Crystal; Space group; Case; Theory; Remark; Result
TiN/AlN/TiN stack in short circuit ((0001)-oriented wurtzite film, Ti-terminated (111) electrodes); -; 8 cation planes thick, rock-salt TiN strained to fit the film, abrupt single-domain model, with 2/3 N added for each outermost cation at its top interface; r2SCAN+rVV10; "not checked against measurements; an electrode reconstructed; such voltages were far off in lab checks, mostly with the wrong sign"; built-in voltage Vbi (top minus bottom electron barrier, D = 0) 0.72 V
non-crystalline In-Zn oxide of metal composition In:Zn = 1:5; -; "Zn atom (neighbours O at 1.87, 1.92, 1.99 and 2.43 Å; nearest metal Zn at 2.60 Å; 2.4 Å from the defect) at interstitial H (charge +1; as a hydroxyl; nearest metals Zn at 2.4 Å, Zn at 2.4 Å, Zn at 2.5 Å, In at 2.7 Å and Zn at 2.7 Å)"; LAK on r2SCAN geometries; "such values missed their lab check; a learned potential made the glass"; "nuclear quadrupole coupling constant C_Q of ⁶⁷Zn 45.5 MHz; electric field gradient asymmetry parameter 0.30"
bare monoclinic HfO2(-111); -; Si atom (bonded to 4 O, and to O of the surface) of intact adsorbed Si(OEt)4, coverage 0.76 per nm²; r2SCAN on r2SCAN+rVV10 geometries; -; "Bader charge on Si in the ground state 3.21 e; Bader atomic charge q(Si) in the core-hole final state, hole charge counted 3.33 e; number of electrons gained by the adsorbate on core-hole formation from Bader analysis, which overestimates the charge transfer 0.28"
adsorbed Al(CH3)2Cl on iPr-amd-precovered (1.2 nm⁻²) Al/Ni-terminated NiAl(110); -; 1.64 nm² cell, iPr-amd: N,N'-diisopropylacetamidinate; rev-vdW-DF2; -; "nearest-neighbour Al_ads–Ni_surf distance 2.52 Å; nearest-neighbor distance from adsorbate Al to surface Al 3.08 Å; nearest-neighbour Cl_ads–Al_surf distance 2.46 Å; maximum Al-C bond length within the adsorbate 2.00 Å; r(Al–Cl) within the adsorbate 2.38 Å"
bare Ni(111); -; ordered monolayer of the amine C4H11N (R-NH2 → RNH2*, R = butyl), 3.85 molecules per nm², 1 per cell; r2SCAN+rVV10 on rev-vdW-DF2 geometries; "not checked against measurements; uncertain by about 0.2 μB"; change in spin moment of the ferromagnetic slab upon adsorption -0.3 μB per molecule
diffusion of the interstitial O along the coincidence interface of RuAl(110) with O-terminated α-quartz SiO2(0001); -; matched at 10:6 surface cells, rotated by 0°, SiO2 strained by 1.1% and -1%; r2SCAN meta-GGA; "this method missed its lab check; an idealized interface; the host has moments that may be an artifact; not relaxed in its magnetic state; the interface was relaxed in a higher electronic state"; "Em along [001] 2.45 eV; Em along [1-10] 2.25 eV; excess migration barrier over bulk for the easiest direction 0.66 eV; migration barrier in the easiest direction minus the bulk's, plus the segregation energy -2.50 eV"
(2×1) phase of H-capped Si(001); -; "reaction Ga(CH3)3(g) + H* → Ga(CH3)2* + CH4(g) (exchange with a surface group; the two bonds swap partners) at a surface Ge atom next to Si, 2.36 nm² cell"; r2SCAN+rVV10; its k-points omit Γ, so the gap may be too wide; "position of the slab's highest filled level on the vacuum scale prior to the reaction step -5.38 eV; pre-reaction slab LUMO (vs. vacuum) -3.39 eV; vacuum-referenced highest occupied level of the reacted slab once any volatile product has desorbed -5.20 eV"
IrAl/Zn0.67Mg0.33O/IrAl stack in short circuit ((0001)-oriented wurtzite film, Al-terminated (001) electrodes); -; 8 cation planes thick, ordered alloy with zigzag chains of the rarer cation, CsCl-type IrAl strained to fit the film, single domain; r2SCAN+rVV10; "not checked against measurements; the electrode is strained by up to 6.2%; an interface reacted; a band edge is near the Fermi level in r2SCAN+rVV10, so carriers may spill into the film"; out-of-plane polarization ratio P_mid-film/P_bulk 102 %
an NbOI2-type monolayer of NbOFCl (F above, Cl below); -; in a form with no polar shift, on the polar form's lattice; r2SCAN+rVV10; not checked against measurements; energy change on going from the polar form to this one 11.91 meV per 8-atom cell
InP; F-43m; knocked-on phosphorus atom, bonded to 4 In, 144-atom cell at 0 K, kicked along [0.75 0.4 1], 54° from pointing at a bonded neighbour, on a line that passes 1.4 Å from the P atom 3.9 Å ahead, one trajectory after a recoil of 10.9 eV; r2SCAN molecular dynamics; may be off, as a trajectory didn't conserve energy well; "E_kin of the PKA at 435.84 fs 0.17 eV; E_kin of the PKA at 654.97 fs 0.13 eV; E_kin of the PKA at 978.46 fs 0.14 eV; E_kin of the PKA at 1465.35 fs 0.66 eV"
SiC; F-43m; Na interstitial at the Si-core Lomer dislocation, Burgers vector 1/2⟨110⟩, line along ⟨110⟩, glide plane (001), core structure: 5/7 ring, one defect per 12.3 Å of line; r2SCAN meta-GGA; "this method missed its lab check in Si; the crystal between the cell's cores is strongly sheared"; "binding energy to the dislocation (positive = attractive) at a Fermi level 0.34 eV above the VBM 5.06 eV; binding energy to the dislocation (positive = attractive) at a Fermi level 1.66 eV above the VBM 5.06 eV"
amorphous In-Zn oxide (In:Zn = 2:1); -; "In atom (bonded to 5 O; to 6 O without the defect; 2.20 Å from the defect) at an O vacancy (charge 0; the missing O was bonded to 3 In and 1 Zn; nearest metals In at 1.7 Å, In at 2.2 Å, Zn at 2.3 Å, In at 2.7 Å and Zn at 3.4 Å)"; LAK on r2SCAN geometries; "such values missed their lab check, which had only other elements; a learned potential made the glass; it may ionize in a larger cell"; indium-115 quadrupolar coupling C_Q 160 MHz